PBEsol+DMFT gives Fe3PtPd2Ni2 (space group Amm2) (-0.5% biaxial strain in the (010) plane) a highest long-lived on-site d-electron moment in the paramagnetic (PM) phase of 2.730 μB and a max. instantaneous d moment of 2.895 μB.
PBEsol+DMFT predicts that the Cr-Pt-Cd compound CrPt2Cd (space group #123) (uniaxial strain ε = -2.4% along [110]) has a highest long-lived on-site d-electron moment in the paramagnetic (PM) phase of 3.379 μB and a max. instantaneous d moment of 3.649 μB.
PBEsol+DMFT gives the Hf-Fe-Rh compound Hf4Fe3Rh (space group #123) a highest long-lived on-site d-electron moment in the paramagnetic (PM) phase of 0.382 μB, a max. instantaneous d moment of 1.681 μB and a mass enhancement factor of 1.457.
PBEsol+DMFT predicts that 3R-MoSe2 (space group #160) (uniaxial strain ε = -1% along [0001]) has a highest long-lived on-site d-electron moment in the paramagnetic (PM) phase of 0.000 μB and a max. instantaneous d moment of 1.749 μB.
PBEsol+DMFT predicts that PbGd2NiO5 (lead gadolinium nickel oxide) (space group #71) has a highest long-lived on-site d-electron moment in the paramagnetic (PM) phase of 1.823 μB and a max. instantaneous d moment of 1.880 μB.
PBEsol+DMFT predicts that CaTiN2 (space group P3m1) has a highest long-lived on-site d-electron moment in the paramagnetic (PM) phase of 0.053 μB and a max. instantaneous d moment of 1.323 μB.
PBEsol+DMFT gives TiCoSi (titanium cobalt silicide) (space group #62) (pressure: 4 GPa) a highest long-lived on-site d-electron moment in the paramagnetic (PM) phase of 0.141 μB, a max. instantaneous d moment of 1.615 μB and a mass enhancement factor of 1.244.
PBEsol+DMFT gives the Ti-Pt-Al compound TiPt3Al5 (space group #44) a highest long-lived on-site d-electron moment in the paramagnetic (PM) phase of 0.213 μB, a max. instantaneous d moment of 1.586 μB and a mass enhancement factor of 1.085.
PBEsol+DMFT gives CrN (chromium nitride) (space group #139) a highest long-lived on-site d-electron moment in the paramagnetic (PM) phase of 2.672 μB and a max. instantaneous d moment of 2.921 μB.
PBEsol+DMFT gives the Sc-Co-Pd compound Sc5Co4Pd (space group #123) a highest long-lived on-site d-electron moment in the paramagnetic (PM) phase of 0.239 μB, a max. instantaneous d moment of 1.421 μB and a mass enhancement factor of 1.351.
PBEsol+DMFT predicts that C14H24N2NiO15P4 (space group #15) (pressure: 2 GPa) has a highest long-lived on-site d-electron moment in the paramagnetic (PM) phase of 1.847 μB and a max. instantaneous d moment of 1.891 μB.
PBEsol+DMFT predicts that MnFe2Al4 (space group R-3m) has a highest long-lived on-site d-electron moment in the paramagnetic (PM) phase of 2.935 μB and a max. instantaneous d moment of 3.193 μB.